Simulation summary

| formula | space group | method | remark | result |
|---|---|---|---|---|
| NaHoSe$_2$ | No. 166 | r2SCAN+rVV10 | - | phonon cutoff frequency 227 cm^-1; frequency of the highest longitudinal optical (LO) mode at the Γ point 227 cm^-1; ⟨ω$_{ph}$⟩ 133 cm^-1; Debye temperature from the first moment of the phonon density of states 255 K; widest phononic band gap 0 cm^-1; zero-point vibrational energy 24.7 meV per atom |
| Cu2MgSiTeSe3 | Cm | DFT-r2SCAN | - | phonon cutoff frequency 415 cm^-1; frequency of the highest longitudinal optical (LO) mode at the Γ point 414 cm^-1; ⟨ω$_{ph}$⟩ 172 cm^-1; Debye temperature from the first moment of the phonon density of states 331 K; widest phononic band gap 83 cm^-1; zero-point vibrational energy 32.0 meV per atom |
| CuMnHfS$_4$ | No. 74 | DFT-r2SCAN | may be too low, without LO-TO splitting | phonon cutoff frequency 389 cm^-1 |
| Sr$_3$FeRhO$_6$ | No. 167 | r2SCAN+U | - | phonon cutoff frequency 628 cm^-1; ⟨ω$_{ph}$⟩ 300 cm^-1; Debye temperature from the first moment of the phonon density of states 575 K; widest phononic band gap 26 cm^-1; zero-point vibrational energy 55.7 meV per atom; isochoric specific heat capacity (298 K) 0.436 J/g·K |
| Ba2SiSe2S2 | P21/m | r2SCAN+rVV10 | - | phonon cutoff frequency 550 cm^-1; frequency of the highest longitudinal optical (LO) mode at the Γ point 550 cm^-1; ⟨ω$_{ph}$⟩ 176 cm^-1; Debye temperature from the first moment of the phonon density of states 338 K; widest phononic band gap 99 cm^-1; zero-point vibrational energy 32.8 meV per atom |
| ErCrO4 | I41/a | r2SCAN+U | - | phonon cutoff frequency 902 cm^-1; frequency of the highest longitudinal optical (LO) mode at the Γ point 884 cm^-1; ⟨ω$_{ph}$⟩ 381 cm^-1; Debye temperature from the first moment of the phonon density of states 732 K; widest phononic band gap 156 cm^-1; zero-point vibrational energy 70.9 meV per atom |
| PdVF$_6$ | No. 2 | r2SCAN+U | - | phonon cutoff frequency 703 cm^-1; frequency of the highest longitudinal optical (LO) mode at the Γ point 703 cm^-1; ⟨ω$_{ph}$⟩ 290 cm^-1; Debye temperature from the first moment of the phonon density of states 557 K; widest phononic band gap 12 cm^-1; zero-point vibrational energy 54.0 meV per atom |
| lanthanum chromate(V) (LaCrO4) | I41/amd | r2SCAN+U | - | phonon cutoff frequency 941 cm^-1; frequency of the highest longitudinal optical (LO) mode at the Γ point 933 cm^-1; ⟨ω$_{ph}$⟩ 355 cm^-1; Debye temperature from the first moment of the phonon density of states 682 K; widest phononic band gap 187 cm^-1; zero-point vibrational energy 66.1 meV per atom |
| monoclinic palladium diselenide | - | DFT-r2SCAN | may be too low, without LO-TO splitting | phonon cutoff frequency 249 cm^-1 |
| aluminum iodate (Al(IO$_3$)$_3$) | No. 173 | DFT-r2SCAN | - | phonon cutoff frequency 845 cm^-1; frequency of the highest longitudinal optical (LO) mode at the Γ point 843 cm^-1; ⟨ω$_{ph}$⟩ 378 cm^-1; Debye temperature from the first moment of the phonon density of states 726 K; widest phononic band gap 133 cm^-1; zero-point vibrational energy 70.4 meV per atom |
| barium manganese niobate (Ba$_3$MnNb$_2$O$_9$) | No. 164 | r2SCAN+U | - | phonon cutoff frequency 800 cm^-1; frequency of the highest longitudinal optical (LO) mode at the Γ point 790 cm^-1; ⟨ω$_{ph}$⟩ 291 cm^-1; Debye temperature from the first moment of the phonon density of states 559 K; widest phononic band gap 59 cm^-1; zero-point vibrational energy 54.2 meV per atom |
| MnSc$_2$ZrS$_6$ | No. 146 | DFT-r2SCAN | - | phonon cutoff frequency 387 cm^-1; frequency of the highest longitudinal optical (LO) mode at the Γ point 377 cm^-1; ⟨ω$_{ph}$⟩ 207 cm^-1; Debye temperature from the first moment of the phonon density of states 398 K; widest phononic band gap 0 cm^-1; zero-point vibrational energy 38.5 meV per atom |
| ferrous pyrophosphate (Fe$_2$P$_2$O$_7$) | No. 14 | r2SCAN+U | - | phonon cutoff frequency 1216 cm^-1; frequency of the highest longitudinal optical (LO) mode at the Γ point 1207 cm^-1; ⟨ω$_{ph}$⟩ 481 cm^-1; Debye temperature from the first moment of the phonon density of states 923 K; widest phononic band gap 213 cm^-1; zero-point vibrational energy 89.5 meV per atom |
| KNiAl$_2$(PO$_4$)$_3$·2H$_2$O | No. 15 | r2SCAN+U | - | phonon cutoff frequency 3575 cm^-1; frequency of the highest longitudinal optical (LO) mode at the Γ point 3575 cm^-1; ⟨ω$_{ph}$⟩ 691 cm^-1; Debye temperature from the first moment of the phonon density of states 1325 K; widest phononic band gap 1792 cm^-1; zero-point vibrational energy 128.4 meV per atom |
| ruthenium(III) bromide (RuBr$_3$) | No. 193 | r2SCAN+rVV10 | may be too low, without LO-TO splitting | phonon cutoff frequency 257 cm^-1 |
| high-temperature barium germanate | - | DFT-r2SCAN | - | phonon cutoff frequency 840 cm^-1; frequency of the highest longitudinal optical (LO) mode at the Γ point 840 cm^-1; ⟨ω$_{ph}$⟩ 331 cm^-1; Debye temperature from the first moment of the phonon density of states 635 K; widest phononic band gap 109 cm^-1; zero-point vibrational energy 61.6 meV per atom |
| Hf$_5$Te$_4$ | No. 87 | DFT-r2SCAN | - | phonon cutoff frequency 187 cm^-1; ⟨ω$_{ph}$⟩ 120 cm^-1; Debye temperature from the first moment of the phonon density of states 230 K; widest phononic band gap 0 cm^-1; zero-point vibrational energy 22.3 meV per atom; isochoric specific heat capacity (298 K) 0.155 J/g·K |
| melilite-type Sm$_2$Be$_2$GeO$_7$ | - | DFT-r2SCAN | - | phonon cutoff frequency 1020 cm^-1; frequency of the highest longitudinal optical (LO) mode at the Γ point 1014 cm^-1; ⟨ω$_{ph}$⟩ 438 cm^-1; Debye temperature from the first moment of the phonon density of states 840 K; widest phononic band gap 65 cm^-1; zero-point vibrational energy 81.5 meV per atom |
| Ba$_3$Y$_2$F$_{12}$ | No. 127 | DFT-r2SCAN | - | phonon cutoff frequency 478 cm^-1; frequency of the highest longitudinal optical (LO) mode at the Γ point 470 cm^-1; ⟨ω$_{ph}$⟩ 221 cm^-1; Debye temperature from the first moment of the phonon density of states 424 K; widest phononic band gap 0 cm^-1; zero-point vibrational energy 41.1 meV per atom |
| BiGeSbO$_6$ | No. 149 | DFT-r2SCAN | - | phonon cutoff frequency 709 cm^-1; frequency of the highest longitudinal optical (LO) mode at the Γ point 709 cm^-1; ⟨ω$_{ph}$⟩ 372 cm^-1; Debye temperature from the first moment of the phonon density of states 714 K; widest phononic band gap 0 cm^-1; zero-point vibrational energy 69.2 meV per atom |
| Ag$_6$TeS$_2$ | No. 12 | r2SCAN+rVV10 | has imaginary modes; may be too low, without LO-TO splitting | phonon cutoff frequency 294 cm^-1 |
| perovskite LaZrO$_2$N | - | DFT-r2SCAN | - | phonon cutoff frequency 765 cm^-1; ⟨ω$_{ph}$⟩ 304 cm^-1; Debye temperature from the first moment of the phonon density of states 583 K; widest phononic band gap 99 cm^-1; zero-point vibrational energy 56.5 meV per atom; isochoric specific heat capacity (298 K) 0.368 J/g·K |
| PrEr3S6 | P21/m | DFT-r2SCAN | - | phonon cutoff frequency 352 cm^-1; frequency of the highest longitudinal optical (LO) mode at the Γ point 352 cm^-1; ⟨ω$_{ph}$⟩ 185 cm^-1; Debye temperature from the first moment of the phonon density of states 356 K; widest phononic band gap 8 cm^-1; zero-point vibrational energy 34.5 meV per atom |
| Ba(BrO3)2 | C2/c | DFT-r2SCAN | - | phonon cutoff frequency 849 cm^-1; frequency of the highest longitudinal optical (LO) mode at the Γ point 849 cm^-1; ⟨ω$_{ph}$⟩ 332 cm^-1; Debye temperature from the first moment of the phonon density of states 637 K; widest phononic band gap 292 cm^-1; zero-point vibrational energy 61.7 meV per atom |